1. the aqueous cleavage of the Si-Br bond of Si(SiH3)3-Br (a cluster model of silicon after a halogen's etch) by water (helped by F⁻), 3 further explicit waters, etchant at 1 mol/L, associative path: ωB97M-V/C-PCM//B3LYP-D4 (remark: this method missed its lab check) ΔG(separated reactants → reactant complex) at 25 °C 31.8 kJ/mol, ΔG(separated reactants → intermediate adduct) at 25 °C -4.8 kJ/mol, relative Gibbs energy of the post-reaction complex (25 °C, separated reactants as zero) -38.2 kJ/mol
2. cleavage of the Si–Ge bond by aqueous OH⁻ in the Si(SiH₃)₂(OH)-GeH₃ cluster model of SiGe, reactants plus 3 explicit H2O, etchant conc. 1 M, direct non-adduct route: LC-ωPBE-D3(BJ)/SMD//B3LYP-D4 (remark: this method missed its lab check) ΔG(separated reactants → reactant complex) at 25 °C -12.9 kJ/mol, G(TS1) − G(separated reactants) for Si-O formation and Si-Ge cleavage at 25 °C 48.4 kJ/mol, relative free energy of the post-cleavage intermediate carrying a new group on its center (25 °C, sum of isolated reactants set to zero) 3.1 kJ/mol, TS2 free energy referenced to the free reactants (H-transfer step, T = 25 °C) 14.4 kJ/mol, relative Gibbs energy of the post-reaction complex (25 °C, separated reactants as zero) -70.3 kJ/mol
3. the aqueous cleavage of the Si-O bond of Si(CH2Cl)(OH)2-OSiH3 (a cluster model of a low-k film or a silane's monolayer) by HF, 3 further explicit waters, etchant at 1 mol/L, associative path: ωB97M-V/SMD//B3LYP-D4 (remark: this method missed its lab check) ΔG(separated reactants → reactant complex) at 25 °C 19.3 kJ/mol, Gibbs activation energy ΔG‡ of TS1 measured from the separate reactants (2 H transfers with formation of the Si-F bond, 25 °C) 54.6 kJ/mol, G(first intermediate, adduct) − G(separated reactants) at 25 °C 51.7 kJ/mol, ΔG of the second intermediate vs. separated reactants (adduct, 25 °C) 44.3 kJ/mol, relative Gibbs energy of the post-reaction complex (25 °C, separated reactants as zero) 14.2 kJ/mol
4. aqueous cleavage of the Si-O bond of SiF2-O in the ring SiF2O(SiH2O)3 (a cluster model of SiO2) by F⁻, associative pathway, 3 additional explicit waters, etchant concentration 1 mol/L: ωB97M-V/SMD//B3LYP-D4 (remark: this method missed its lab check) ΔG(separated reactants → reactant complex) at 25 °C 16.0 kJ/mol, G(first intermediate, adduct) − G(separated reactants) at 25 °C -17.4 kJ/mol, ΔG_TS2 relative to the free reactants (Si-O bond forming, T = 25 °C) 1.0 kJ/mol, ΔG of the second intermediate vs. separated reactants (adduct, 25 °C) -6.7 kJ/mol, free energy of the third transition state (3 hydrogen transfers) relative to the isolated reactants at 25 °C 34.0 kJ/mol, ΔG(separated reactants → adduct IM3) at 25 °C 15.4 kJ/mol
5. the aqueous cleavage of the Si-N bond of Si(OH)3-NHSiH3 (a cluster model of silicon nitride) by H3PO4 with H3O⁺, 3 further explicit waters, etchant at 1 mol/L, its parts already together, associative path: PBE0-D3(BJ)/SMD//B3LYP-D4 (remark: this method missed its lab check) ΔG(separated reactants → reactant complex) at 25 °C -1.6 kJ/mol, G_rel of the 1st TS (forming Si–O bond, 25 °C, zero at separated reactants) 28.2 kJ/mol, ΔG(separated reactants → intermediate adduct) at 25 °C -7.2 kJ/mol, ΔG_TS2 relative to the free reactants (Si-N breaking, T = 25 °C) 10.6 kJ/mol, relative Gibbs energy of the post-reaction complex (25 °C, separated reactants as zero) -57.8 kJ/mol
6. hydrolytic cleavage of the gallium–phosphorus bond of the GaP model compound GaCl₂(H₂O)-PH₂ by H2O in an aqueous medium, hydrolytic cleavage in neat water with 3 additional explicit waters: LC-ωPBE-D3(BJ)/SMD//B3LYP-D4 (remark: this method missed its lab check; includes the metal's uptake of water; the metal may hold too few waters) ΔG(separated reactants → reactant complex) at 25 °C -7.5 kJ/mol, Gibbs energy at 25 °C of the hydrogen-transfer transition state TS1 with respect to the infinitely separated reactants 40.8 kJ/mol, Gibbs energy of the reaction intermediate referenced to the infinitely separated reactants (bond still intact, nothing newly coordinated to the metal except water, 25 °C) 9.0 kJ/mol, relative Gibbs energy of the post-reaction complex (25 °C, separated reactants as zero) -13.2 kJ/mol
7. the aqueous oxidation of the Si-H bond of SiH2F-H by peracetic acid, 3 further explicit waters, etchant at 1 mol/L, multistep oxidation: r2SCAN-D4/SMD//B3LYP-D4 (remark: this method missed its lab check) ΔG(separated reactants → reactant complex) at 25 °C 21.7 kJ/mol, free energy of TS1 (Si–O formation with H transfer) relative to the isolated reactants at 25 °C 28.6 kJ/mol, ΔG(separated reactants → intermediate adduct) at 25 °C 26.6 kJ/mol, TS2 free energy relative to the sum of the isolated reactants (H-O forms as Si-H and O-O break with H transfer, T = 25 °C) 40.6 kJ/mol, relative Gibbs energy of the post-reaction complex (25 °C, separated reactants as zero) -423.7 kJ/mol
8. aqueous cleavage of the Si-Ge bond of Si(OSiH3)3-GeH3 (a cluster model of SiGe under its native oxide) by water, model with 3 extra explicit waters, reacting associatively in pure water: PBE0-D3(BJ)/SMD//B3LYP-D4 (remark: this method missed its lab check) ΔG(separated reactants → reactant complex) at 25 °C 25.5 kJ/mol, G_rel of the 1st TS (forming Si–O bond, 25 °C, zero at separated reactants) 56.2 kJ/mol, G(first intermediate, adduct) − G(separated reactants) at 25 °C 54.2 kJ/mol, ΔG(TS2, Si–Ge cleavage + H transfer) vs. separated reactants at 25 °C 94.9 kJ/mol, Gibbs energy of the 2nd intermediate with respect to the infinitely separated reactants at 25 °C (bond ruptured, new group attached to the centre) 52.5 kJ/mol, relative Gibbs energy of the post-reaction complex (25 °C, separated reactants as zero) -72.2 kJ/mol